Simulation summary

When Bi2 Cl1 I1 O2 in P4mm is calculated with ensemble Monte Carlo (on r2SCAN's valleys corrected by HSE06), the mean electron velocity over the first 50 nm of travel (E = 300 kV/cm) is 1.31 10⁷ cm/s and the electron drift velocity at 300 kV/cm is 1.10 10⁷ cm/s.
When pyrite-type SnO$_2$ is calculated with ensemble Monte Carlo (on r2SCAN's valleys corrected by HSE06), the mean electron velocity over the first 50 nm of travel (E = 300 kV/cm) is 3.01 10⁷ cm/s and the electron drift velocity at 300 kV/cm is 2.81 10⁷ cm/s.
When HfSn3O8 in P2/m (bands: hse06, direction: fastest, kelvin: 300, field: 300, length: 50) is calculated with ensemble Monte Carlo (on r2SCAN's valleys corrected by HSE06), the mean electron velocity over the first 50 nm of travel (E = 300 kV/cm) is 2.07 10⁷ cm/s and the Monte Carlo electron mobility along the field is 280 cm²/Vs.